formula; symmetry; case; method; result
HgYOSe; C2; using the HgBiOSe cell parameters; HSE06 hybrid DFT; theoretical lowest direct bandgap 2.492 eV
Ba3SrTa2O9; P-3m1; (0001) in-plane biaxial strain of -1%; vdW-DF-cx; theoretical lowest direct bandgap 3.501 eV
ZnMoN2; P63/mmc; -; HSE06 hybrid DFT; theoretical lowest direct bandgap 2.364 eV
BiTeSe; C2/m; -; PBEsol0; theoretical lowest direct bandgap 1.240 eV
foordite SnNb2O6; -; ε_biax = -4.5% in the (001) plane, all other strains zero; r2SCAN meta-GGA; theoretical lowest direct bandgap 1.693 eV
CaZrH6; Fm-3m; -; QSGW; theoretical lowest direct bandgap 6.497 eV
TeO3; R-3c; uniaxial strain ∥ [0001]: +3%; RS-DDH; theoretical lowest direct bandgap 2.964 eV
MgHg4STe4; Imm2; uniaxial strain ∥ [001]: -1%; HISS; "theoretical lowest direct bandgap 0.656 eV; elastic strain energy 0.270 meV atom⁻¹; applied uniaxial stress (σ > 0 for tension) -0.266 GPa"
ScGa2Al2N5; R3m; (0001) in-plane biaxial strain of -0.5%; evGW0@r²SCAN; theoretical lowest direct bandgap 3.986 eV
HgZnTe2; I-42d; -; HSE06 hybrid DFT; theoretical lowest direct bandgap 0.955 eV
hexagonal HgO; -; -; HSE06+D3(BJ); theoretical lowest direct bandgap 2.856 eV
Ga3AlP3N; R3m; -; HSE06 hybrid DFT; theoretical lowest direct bandgap 0.842 eV
Rb2LiScF6; Fm-3m; -; HSE06 hybrid DFT; theoretical lowest direct bandgap 9.387 eV
MgAgGaSe3; Cm; -; r2SCAN meta-GGA; theoretical lowest direct bandgap 0.778 eV
Cd5ZnS6; P3m1; -; GW (G0W0@r²SCAN); theoretical lowest direct bandgap 2.181 eV
AgCs2GaF6; P-3m1; using the AgTl2GaF6 cell parameters; HSE06 hybrid DFT; theoretical lowest direct bandgap 5.365 eV